Compound, Space group, Case, Theory, Result
BeCN2, P63cm, -, r2SCAN, average volume per atom 8 Å^3/atom
Cu(NO3)2 (copper nitrate), No. 14, -, r2SCAN+U+rVV10, bulk modulus K 18 GPa
AlNiLiBr6, No. 5, -, r2SCAN, average volume per atom 26 Å^3/atom
W3TaTi22Sc7N33, No. 1, (010) surface, r2SCAN, surface energy σ 1.8 J/m2
TiZn2ON2, No. 186, -, HSE06, E_f -1.2 eV per atom
RePdN2, No. 194, -, r2SCAN, average volume per atom 11 Å^3/atom
AlKOS, No. 64, -, G0W0@r2SCAN, theoretical electronic energy gap Eg in the G0W0 approximation 5.77 eV
Ge3Sb2O9, No. 176, face: (1 0 0), a search for surface states (r2SCAN), theoretical band gap at the surface 2.49 eV